kagome LuMn6Sn6 (P6/mmm) | RPBE (remark: doubtful: it includes the strain energy of another functional's geometry) | formation energy from the elements -0.06 eV per atom
MnFe6Pt (Cmmm) | PW91 (remark: doubtful: it includes the strain energy of another functional's geometry) | formation energy from the elements -0.01 eV per atom
PdCoPt3Ni3 (P-4m2) | PBEsol | formation energy from the elements -0.05 eV per atom
Hf2Au (I4/mmm) | PBEsol | formation energy from the elements -0.46 eV per atom
TiSi2O6 (C2) | LDA (remark: doubtful: it includes the strain energy of another functional's geometry) | formation energy from the elements -3.18 eV per atom
Ga4Al2As5Sb (Pm) | PET-MAD-S 1.6 (machine-learned potential) | formation energy from the elements -0.43 eV per atom
ScGaAl2N4 (P3m1) | LDA | formation energy from the elements -1.46 eV per atom
ScInGa2O6 (R3) | PBE (remark: doubtful: it includes the strain energy of another functional's geometry) | formation energy from the elements -2.13 eV per atom
GaBNP (Pmm2) | PET-OMat-S (machine-learned potential) (remark: doubtful: it includes the strain energy of another functional's geometry) | formation energy from the elements 0.45 eV per atom
TiMoSi (P-62m) | LDA (remark: doubtful: it includes the strain energy of another functional's geometry) | formation energy from the elements -0.62 eV per atom
ordered W0.75Mo0.25Te2 (Pm) | MS2 (remark: doubtful: it includes the strain energy of another functional's geometry) | formation energy from the elements -0.17 eV per atom
Ag2SeP (R-3m) | MACE-MPA-0 (machine-learned potential) | formation energy from the elements 0.22 eV per atom
MnFeTe2 (P-3m1) | RPBE (remark: doubtful) | formation energy from the elements 0.03 eV per atom
CuNi3Ag2Sn2 (Pmm2) | PBE | formation energy from the elements -0.02 eV per atom
Co3Cu (P-6m2) | PBE (remark: doubtful: it includes the strain energy of another functional's geometry) | formation energy from the elements 0.09 eV per atom
Sn2Si4C5Ge (Pm) | vdW-DF-cx (remark: doubtful: it includes the strain energy of another functional's geometry) | formation energy from the elements 0.24 eV per atom
GeHf5N8 (Pm) | optB88-vdW | formation energy from the elements -1.60 eV per atom
TaW2Mo2C5 (P-6m2) | PBE (remark: doubtful: it includes the strain energy of another functional's geometry) | formation energy from the elements -0.20 eV per atom
ZrPtS4 (P2/m) | LDA (remark: doubtful: it includes the strain energy of another functional's geometry) | formation energy from the elements -1.01 eV per atom
Cr3Si-type Mo3Al | PET-OMAD-S (machine-learned potential) | formation energy from the elements -0.24 eV per atom
tungsten digermanide (WGe2) (P6_222) | LDA | formation energy from the elements 0.05 eV per atom
Ta2Mo2Se7Te (Pm) | PBE+D3(BJ) | formation energy from the elements -0.66 eV per atom
HfZrTi2S8 (Pmm2) | MACE-MPA-0+D3(BJ) (machine-learned potential) | formation energy from the elements -1.40 eV per atom
PbCu3Cr4O12 (R-3) | PBE+U | formation energy from the elements -1.67 eV per atom